RuCoNi₂Al₅ (Pmm2, #25) by DFT (PBEsol) -> lattice constant a 4.046 Å, b lattice parameter 4.141 Å, unit-cell parameter c 7.929 Å, ρ 5.153 g/cc, average distance from each atom to its closest neighbor 2.398 Å, shortest bond length from Ru to its first coordination sphere 2.410 Å
InAl₂Sb₃ (P3m1, #156), +1% uniaxial strain along [0001] by DFT (PBEsol) -> lattice constant a 4.436 Å, unit-cell parameter c 10.98 Å, ρ 4.740 g/cc, average distance from each atom to its closest neighbor 2.699 Å, shortest bond length from Sb to its first coordination sphere 2.671 Å, d_max from Sb to its first coordination shell 2.828 Å